{"compound": "CsTaF6", "space_group": "R-3", "method": "r²SCAN", "high-frequency dielectric constant": 2.21}
{"compound": "Ca3Sc2Si3O12", "space_group": "Ia-3d", "method": "r²SCAN", "high-frequency dielectric constant": 3.33, "min ω_opt(Γ) [cm^-1]": 118, "maximum phonon frequency ω_max at Γ (with NAC) [cm^-1]": 994}
{"compound": "LiV2ReO9", "space_group": "P3m1", "method": "r²SCAN", "high-frequency dielectric constant": 2.90, "frequency of the lowest-lying optical mode [cm^-1]": -17, "maximum phonon frequency ω_max at Γ (with NAC) [cm^-1]": 1094, "largest principal refractive index": 1.78, "largest principal Born effective charge of V [e]": 6.35}
{"compound": "O14P5Y", "space_group": "C2/c, no. 15", "method": "r²SCAN", "high-frequency dielectric constant": 2.56, "min ω_opt(Γ) [cm^-1]": 54, "maximum phonon frequency ω_max at Γ (with NAC) [cm^-1]": 1401}